## Cs2HfCl4Br2 (C2/m)
vdW-DF3-opt1 results
lowest zone-center optical phonon frequency (negative if imaginary): 41.01 1/cm